Simulation summary

an extra Pt atom in amorphous Si2N2O, charge 0, mean over cells
functional: DFT (r2SCAN)
remark: a learned potential made the glass; the guest binds to a flaw of the glass in some cells
Bader atomic charge of Pt at the migration starting point: -0.38 e
total magnetic moment in the initial state of migration: 0.0 μ_B
distance from Pt to its nearest atom at the start of migration: 2.10 angstrom
E_strain of the glass (initial state of migration): 2.18 eV

Nb(N(CH3)2)5 + N2H4 → Nb(N(CH3)2)4(NH2NH) + HN(CH3)2 (gas phase)
functional: ωB97M-V//ωB97X-D3(BJ)
quantum tunnelling correction factor at 100 °C from the Eckart model for the highest transition state: 3.5
quantum tunnelling correction factor at 200 °C from the Eckart model for the highest transition state: 2.1
quantum tunnelling correction factor at 300 °C from the Eckart model for the highest transition state: 1.7
quantum tunnelling correction factor at 400 °C from the Eckart model for the highest transition state: 1.5

amorphous InGaZnO4, Ga atom (bonded to 5 O; 3.92 Å from the defect) at an O vacancy with one H 2.1 Å away (charge -1; as H on metal; the missing O was bonded to 1 Ga and 2 Zn; the metals nearest to the vacant site are Zn at 1.4 Å, Ga at 1.6 Å, Zn at 2.8 Å, Zn at 3.4 Å and Zn at 3.6 Å)
functional: DFT (r2SCAN)
remark: such values missed their lab check; a learned potential made the glass; metals trap two of the electrons, and in HSE06 such forms are almost never as stable as charge +1
C_Q (e²qQ/h) of ⁷¹Ga: 20.9 MHz
η (EFG): 0.80

sphalerite zinc monoselenide, selenium antisite on the zinc site, charge +2, atom: Zn with 4 Se at 2.43 to 2.55 Å, 4.1 Å from the defect
functional: HSE06 ΔSCF on r2SCAN geometries
remark: such values missed their lab check, which had only other elements
Zn 2p BE shift vs. pristine crystal: 0.74 eV

cleavage of the Si–H bond in Si(SiH3)2(OH)-H (Si cluster model) by aqueous OH⁻, 3 additional explicit H₂O, etchant at 1 mol L⁻¹, associative reaction path
functional: DLPNO-CCSD(T)/CBS//B3LYP-D4 plus ωB97M-V/SMD solvation
remark: this method missed its lab check; no saddle was found, so a constrained structure stands in for it
Gibbs free energy change at 25 °C from the separated reactants to transition state 1 (Si-O bond-forming step): 36.6 kJ/mol
Gibbs energy of the Si–H cleavage transition state (TS2) at 25 °C measured from the reactants at infinite separation: 48.4 kJ/mol

dissociation of adsorbed CH3 into adsorbed CH2 and H on the Al/Ru-terminated RuAl(110) surface
functional: harmonic transition-state theory on r2SCAN+rVV10//rev-vdW-DF2
remark: the same calculation in rev-vdW-DF2 missed its lab check on barriers; the slab's lower magnetic state isn't used
log10 of the rate constant of the forward reaction in s⁻¹ at 200 °C: 10.6
log10 of the rate constant of the forward reaction in s⁻¹ at 300 °C: 11.1
log10 of the rate constant of the forward reaction in s⁻¹ at 400 °C: 11.4
log10 of the reverse rate constant in s⁻¹ at 300 °C, per site at unit coverages: 7.0

amorphous In-Zn oxide (In:Zn = 1:2), In atom (bonded to 6 O; 2.20 Å from the defect) at an O vacancy (charge +2; the missing O was bonded to 2 In and 2 Zn; nearest metals In at 2.2 Å, Zn at 2.2 Å, In at 2.3 Å, Zn at 2.8 Å and Zn at 3.4 Å)
functional: DFT (r2SCAN)
remark: such values missed their lab check, which had only other elements; a learned potential made the glass
¹¹⁵In nuclear quadrupole coupling constant (C_Q): 168 MHz
η (EFG): 0.21

alpha-aluminum(III) oxide, oxygen-site carbon complexed with aluminum-site germanium, charge +1, spin 1, about C1 symmetry, nucleus: Ge with 1 C at 1.86 Å and 5 O at 1.86 to 2.03 Å, part of the defect, 1.86 Å from the atom with the most spin
functional: hybrid DFT (HSE06)
⁷³Ge quadrupolar coupling constant: 72.3 MHz
quadrupole asymmetry parameter: 0.18
integrated spin magnetization in the atom's Voronoi volume: 0.006 electrons
s-projected spin magnetization within the atom's PAW sphere: -0.013 electrons
site-projected net spin of p character (PAW sphere): -0.011 electrons
integrated d spin density inside the atomic PAW sphere: 0.012 electrons